Computed values

Zr5MnSb2 (I4/mcm, No. 140); r2SCAN; ρ: 7.27 g cm⁻³; decomposition energy ΔEd (compound minus competing phases): 4 meV per atom; cohesion energy: 5.19 eV/atom; Fermi-level density of states: 0.62 per eV per atom
Ba2AlGe2 (C2/m, No. 12); r2SCAN; shear modulus G: 22 GPa; Young's modulus (Y): 54 GPa